Simulation summary

compound, case, functional, remark, total spin moment per cell [Bohr magnetons], maximum site-projected spin moment [Bohr magnetons]
4H-Ba0.5Sr0.5MnO3, "neutral vacant Mn site, 40-atom cell", DFT-PBEsol, not the ground state, 17, 2.117